Compound	Space group	System	observed	Functional	Result
Sc4ZrO	C2/c	(40-1) surface	-	DFT-r2SCAN	WF 3.2 eV
InS	P63/mmc, #194	-	InS (Pnnm): formation enthalpy = -138.1 kJ/mol, or -0.7157 eV/atom (298.15 K)	HSE06+D3	formation energy from the elements -0.6 eV atom⁻¹
MgZrI6	P-31c, #163	-	-	r²SCAN+rVV10	net spin moment 0.0 Bohr magnetons per atom
Ga5As3Se3	Cm, #8	-	-	HSE06, on the structure from r²SCAN+rVV10, of the electrons alone, at long wavelengths	birefringence Δn calculated with HSE06 0.035; refractive index from the HSE06 hybrid functional 2.952
Ruddlesden-Popper Sr3Fe2O6	I4/mmm	-	-	r²SCAN+U	V/N 14 A^3/atom
HfHg6	P4/mmm, #123	-	-	DFT-r2SCAN	V/N 23 A^3/atom
ZnBeTe2	P-4m2, #115	-	-	Boltzmann equation in r²SCAN	fraction of the phonon thermal conductivity carried by interband tunneling at 300 K (r2SCAN BTE) 0.20 %; maximum-to-minimum directional phonon thermal conductivity ratio at 300 K from the r²SCAN functional 1.2; κ_lat along the lowest-conductivity axis (T = 300 K, r²SCAN) 17.65 W m⁻¹ K⁻¹; mean fractional phonon linewidth ⟨Γ/ω⟩ at T = 300 K from r²SCAN 0.5 %; BTE-calculated mean phonon thermal conductivity κ_ph at 300 K using the r²SCAN functional 20.05 W m⁻¹ K⁻¹
Ba8In2Ga	P-1, #2	-	-	DFT-r2SCAN	G-modulus 7 GPa; Young's modulus E 19 GPa